DFT results

A Sn-on-Si substitution in α-quartz silica (net spin 0 μB at charge 0 and 1 μB at charge -1) was studied in r²SCAN (remark: the same atoms are lower as another defect; one vibration describes it poorly; such values missed their lab check), where its Huang–Rhys factor in charge state 0, starting from the geometry of charge state -1 equals 83, its energy of the effective phonon mode at charge 0, 1D configuration coordinate for the 0/-1 transition equals 21 meV, its Huang–Rhys factor in charge state -1, starting from the geometry of charge state 0 equals 46, its energy of the effective phonon mode at charge -1, 1D configuration coordinate for the 0/-1 transition equals 26 meV and its emission bandwidth at 0 K for hole capture by a center of charge -1 equals 0.62 eV.
Within r²SCAN, interstitial Pt in β-Si3N4 [P63/m] (net spin 1 μB at charge +1 and 0 μB at charge 0) (remark: one vibration describes it poorly; such values missed their lab check) is found to have a Huang–Rhys factor in charge state +1, starting from the geometry of charge state 0 of 80, an energy of the effective phonon mode at charge +1, 1D configuration coordinate for the +1/0 transition of 10 meV, a Huang–Rhys factor in charge state 0, starting from the geometry of charge state +1 of 90, an energy of the effective phonon mode at charge 0, 1D configuration coordinate for the +1/0 transition of 13 meV and a photoluminescence linewidth at 0 K for recombination of a conduction-band electron with the defect in charge state +1 of 0.41 eV.
A Hf vacancy in polar orthorhombic hafnium oxide [No. 29] (net spin 0 μB at charge 0 and 1 μB at charge -1) was studied in HISS (remark: the same atoms are lower as another defect; a lower electronic state was found; one vibration describes it poorly; such values missed their lab check), where its Huang–Rhys factor in charge state 0, starting from the geometry of charge state -1 equals 34, its energy of the effective phonon mode at charge 0, 1D configuration coordinate for the 0/-1 transition equals 92 meV, its Huang–Rhys factor in charge state -1, starting from the geometry of charge state 0 equals 130 and its energy of the effective phonon mode at charge -1, 1D configuration coordinate for the 0/-1 transition equals 33 meV.
Interstitial Co in alpha-Al2O3 [R-3c] (net spin 0 μB at charge -1 and 1 μB at charge -2) was studied in r²SCAN (remark: a lower electronic state was found; one vibration describes it poorly; one charge would lose its carrier to a band; such values missed their lab check), where its Huang–Rhys factor in charge state -1, starting from the geometry of charge state -2 equals 92, its energy of the effective phonon mode at charge -1, 1D configuration coordinate for the -1/-2 transition equals 34 meV, its energy of the effective phonon mode at charge -2, 1D configuration coordinate for the -1/-2 transition equals 38 meV and its emission bandwidth at 0 K for hole capture by a center of charge -2 equals 0.56 eV.